Simulation summary

[r²SCAN+D3(BJ)] trigonal InSiS3 (space group P-31m): formation enthalpy = -0.81 eV/atom
[AM05] trigonal Cu2Ag2Sr3P4 (space group P-3m1): cell volume per atom = 21.0 Å3/atom
[r²SCAN+rVV10] monoclinic SnSTe (space group C2/m): formation enthalpy = -0.32 eV/atom
[HSE06 hybrid DFT] monoclinic AlWO4 (space group C2/m), -1% biaxial strain in the (001) plane: longest center-to-vertex distance in the O coordination polyhedron = 2.011 Å, out-of-plane strain normal to (001) = 0.965 %
[DFT (PBEsol)] MoB (space group I41/amd): density of states within about 0.2 eV of the Fermi energy = 0.333 states/eV per atom
[DFT (PBEsol)] rhombohedral SrBaNF (space group R3m): cell volume per atom = 20.2 Å3/atom
[PET-OMat-S (machine-learned potential)] hexagonal GaNb4GeC2 (space group P-6m2): cell volume per atom = 14.7 Å3/atom
[optB88-vdW] tetragonal ordered CdS0.6Te0.4 (space group I-4m2): cell volume per atom = 29.6 Å3/atom
[HSE06 hybrid DFT] CsCuC2 (space group P4/mmm): cell volume per atom = 29.0 Å3/atom
[MACE-MPA-0 (machine-learned potential)] monoclinic AlGaB2P4 (space group Pm): cell volume per atom = 15.9 Å3/atom
[HSE06 hybrid DFT] rhombohedral In4HgSb4Se (space group R3m): calculated VBM–CBM gap = 0.17 eV
[r2SCAN meta-GGA] monoclinic Zn2Mg2Se3S (space group C2): cell volume per atom = 23.6 Å3/atom
[HISS] trigonal Cu3O (space group P-31m), at 3 GPa: cell volume per atom = 10.7 Å3/atom
[DFT (PBEsol)] tetragonal Sr2GeO4 (space group I4/mmm): mean clamped-ion dielectric constant = 4.101, polarization-averaged long-wavelength refractive index = 2.025, refractive index difference ne − no = -0.005
[vdW-DF3-opt1] tetragonal ordered ScMg0.5Zn0.5 (space group P4/mmm) (remark: doubtful): average electron speed at the Fermi level = 1.968 10⁵ m/s
[r²SCAN50] rhombohedral In5NP2As2 (space group R3m): calculated VBM–CBM gap = 1.44 eV
[DFT (PBEsol)] tetragonal Hf3Ba4O10 (space group I4/mmm), at 8 GPa (remark: without LO-TO splitting): ω_max(Γ) = 763 cm-1
[r2SCAN meta-GGA] orthorhombic InHCl (space group Immm) (remark: doubtful: it relaxed to a cell whose proportions differ from the given one's by over 8%; without LO-TO splitting): ω_max(Γ) = 4438 cm-1
[LDA+SOC] MgCu2WO6 (space group R3): net spin moment = 0.18 μB per atom
[SCAN] CdGeAsP (space group I212121): cell volume per atom = 23.8 Å3/atom
[PET-OMat-S (machine-learned potential)] hexagonal IrBaTe (space group P-6m2): formation enthalpy = -0.65 eV/atom
[DFT (PBEsol)] tetragonal Ir2ZnTi (space group P4/mmm): cell volume per atom = 13.9 Å3/atom
[HSE06 hybrid DFT] rhombohedral ordered Sn0.1Si0.4Ge0.5 (space group R3m): calculated VBM–CBM gap = 0.43 eV
[HSE06 hybrid DFT] orthorhombic AlIn3P2As2 (space group Amm2): longest center-to-vertex distance in the P coordination polyhedron = 2.591 Å